1. YNiAl4Ge2 in No. 166: r²SCAN percentage change in lattice constant a for a volume change of 1% 0.32, Δc/c0 in percent at a ΔV/V0 of 1% 0.37